Calculations on the (Ge_Zr + C_O) complex in monoclinic ZrO2 in P21/c, no. 14 (charge -1, spin 1/2, on the O site with 4 Zr at a mean 2.21 Å, about C1 symmetry, nucleus: Zr with 6 O at 2.07 to 2.29 Å and 1 C at 2.50 Å, 2.5 Å from the atom with the most spin) with PBEsol on HSE06 geometries (remark: this charge is never the stable one; the isotropic part is numerically unsure by about 3 MHz; the isotropic part lacks core polarization) yield a ⁹¹Zr Fermi contact term A_iso of -7.20 MHz.